Q: What does HSE06 hybrid DFT give for a Fe–Sn defect pair (Fe$_{Ga}$–Sn$_{Ga}$) in hexagonal gallium mononitride (spin-5/2 center with charge +1, near-Cs symmetry)?
A: The net spin magnetization summed over all Fe sites is 4.13 electrons, the net spin magnetization summed over all Ga sites is 0.10 electrons, the net spin magnetization summed over all N sites is 0.76 electrons and the net spin magnetization summed over all Sn sites is 0.01 electrons.